Computed values

tetragonal NiPt2V in No. 139 / r2SCAN meta-GGA / total magnetic moment per atom: 0.00 μB per atom
hexagonal N2ScTa in No. 194 / r2SCAN, with independent particles / film k at 248 nm: 1.16 / film refractive index at 248 nm: 2.84
Li4CuGa2 in R-3m / r2SCAN, Reuss's bound at 300 K / bulk modulus (Reuss bound) at 300 K calculated with r²SCAN: 40.7 GPa
orthorhombic CrFe2N4W in No. 63 / r2SCAN meta-GGA / formation energy: -0.44 eV atom⁻¹
cubic Au3La3Sb4 in No. 220, temperature: 600, bands: hse06, carriers: holes, doping: 19 / AMSET without the carriers' screening of phonons (r2SCAN's bands fitted to HSE06's, with spin-orbit coupling) / hole mobility at 600 K (AMSET): 40 cm²/(V s) / second-best-axis μ_p at 600 K computed with AMSET: 40 cm²/(V s) / polar optical phonon (POP) fraction of intrinsic hole scattering at 600 K: 93 % / hole POP scattering rate at 600 K (undoped crystal): 36.4 per ps / AMSET-calculated mobility at 600 K for a hole concentration of 10¹⁹ cm⁻³: 34 cm²/(V s) / AMSET-predicted p-type electrical conductivity at a carrier density of 10¹⁹ cm⁻³ and T = 600 K: 54 S/cm
Cs2InAlSe4 in C2/c / HSE06 hybrid DFT / computed energy gap: 2.85 eV
ferruccite (BF4Na) / rev-vdW-DF2 / total magnetic moment per atom: 0.00 μB per atom
orthorhombic GeO4Pt in No. 65 / r2SCAN meta-GGA / total magnetic moment per atom: 0.00 μB per atom
monoclinic BaEuF4 in No. 11 / r2SCAN meta-GGA / bulk elastic modulus: 66 GPa
rhombohedral NaO3Ta in No. 161 / r2SCAN meta-GGA (remark: without LO-TO splitting) / highest optical phonon frequency at Γ: 953 cm^-1
orthorhombic Cd2IP in No. 33 / r2SCAN+rVV10 / elastic shear modulus: 11 GPa / Young modulus: 29 GPa
monoclinic Co3Ge5Li3Ni2Ti5 in No. 5 / Boltzmann transport at a constant relaxation time (r2SCAN's bands fitted to HSE06's, with spin-orbit coupling) / power factor S²σ at optimal electron doping at 600 K for a relaxation time of 10 fs: 21.1 μW/(cm K²) / best-axis power factor S²σ at optimal electron doping at 600 K for a relaxation time of 10 fs: 38.4 μW/(cm K²) / maximum p-type power factor at 600 K (τ = 10 fs): 62.7 μW/(cm K²) / best-axis power factor S²σ at optimal hole doping at 600 K for a relaxation time of 10 fs: 73.6 μW/(cm K²) / inertial (conductivity) effective mass at 10²¹ electrons/cm³ and 600 K: 2.21 m_e / thermopower at 600 K for electron doping of 10²¹ cm⁻³ within the constant scattering time approximation: -127 uV/K
orthorhombic Hf2N4Zr in No. 63 / Boltzmann equation in r2SCAN / fractional contribution of intermode tunnelling to κ_ph at T = 300 K from the phonon Boltzmann equation in r2SCAN: 3.78 % / highest-to-lowest directional ratio of lattice thermal conductivity κ_l at 300 K obtained by solving the BTE with r2SCAN force constants: 2.36 / lowest directional κ_L at 300 K (r2SCAN, phonon BTE): 8.42 W m⁻¹ K⁻¹ / mean phonon Γ/ω at 300 K (r2SCAN BTE): 1.67 % / mean κ_lat at T = 300 K obtained by solving the phonon Boltzmann equation with r2SCAN force constants: 12.74 W m⁻¹ K⁻¹
orthorhombic N2OSrW in No. 29 / r2SCAN+rVV10 / mass density: 8.16 g/cc / energy relative to the most stable decomposition products: 7 meV atom⁻¹ / atomization energy per atom: 6.20 eV atom⁻¹
tetragonal BaMg2Zn4 in No. 139 / r2SCAN meta-GGA / middle principal plasma frequency normalised by the highest: 0.86 / solar absorptance of a flat surface: 30 % / visible light transmission (VLT) at 10 nm film thickness: 16 % / plasmonic quality factor −ε_1/ε_2 at 350 nm: 1.55 / reflectance (350 nm): 74 % / reflectance difference between polarizations at 350 nm: 4 points
monoclinic ordered AgZnGe0.5Si0.5Te3 in No. 4 / an optimally tuned hybrid (PBE-based) / optimally tuned α_SR: 31.3 % / second central moment of the Wannier function used in the tuning procedure: 3.14 Å²